Simulation summary

| Crystal | Symmetry | Theory | Formation energy from the elements [eV atom⁻¹] |
|---|---|---|---|
| Pb$_3$Si | R3m | DFT-PBE | 0.39 |